First-principles data

With r²SCAN, we obtain for Ti3Ni2Pd2As4 [Pm] a mean atomic volume of 15.7 Å³/atom.

With r²SCAN, we obtain for Rb2AuPuO6 [I4/mmm] a mean atomic volume of 16.3 Å³/atom.